Computed values

At the r2SCAN on r2SCAN+rVV10 geometries level, a surface Ti atom (bonded to 8 Si, and to Si of the adsorbate; level with the adsorbate-free surface's top heavy atom; one of 2 alike) beside reacted SiI4 (split into Si (on Si and Ti) and 4 × I (on Ti)) on TiSi2(001) (Strukturbericht C54, clean surface) (areal coverage of 0.64 per square nanometer) (remark: the thin slab distorts; the surface is metastable, as it has a lower form; other products may be lower) shows a Ti Bader charge (ground state) of 1.27 e and a Bader atomic charge q(Ti) in the core-hole final state, hole charge counted of 0.87 e. According to r2SCAN, F on O's site next to a vacancy of O in rutile TiO2 in P42/mnm (charge +3) has a Bader effective charge of an individual Ti atom at a distance of 1.7 Å from the defect center of 2.27 e, a Bader effective charge of an individual O atom at a distance of 2.1 Å from the defect center of -1.19 e, a Bader effective charge of an individual O atom at a distance of 2.4 Å from the defect center of -1.16 e, a Bader effective charge of an individual O atom at a distance of 2.5 Å from the defect center of -1.18 e, a Bader effective charge of an individual O atom at a distance of 2.6 Å from the defect center of -1.18 e and a Bader effective charge of an individual Ti atom at a distance of 2.6 Å from the defect center of 2.34 e.